DFT results

Ca4TiN4 in P-1, Al substitutional on Ti | r2SCAN with HSE06 band edges | unpaired electron number in the q = +2 state 1 | unpaired electron number in the q = +1 state 0.00 | unpaired electron number in the q = 0 state 1 | unpaired electron number in the q = -1 state 0.00
Rb2VO(P2O7) in P2_12_12_1, (011)-oriented surface, top layer O (out of 3 O), then 2 O (out of 3 O) and RbO, from the bulk band edges | HSE06 | valence band maximum below the vacuum level 6.93 eV
Yb2O2Se in P-3m1 | r2SCAN | theoretical band gap with SOC 0.00 eV
Ti3CuO(001) in Cmcm, top layer Ti, then O | r2SCAN | electron work function 3.55 eV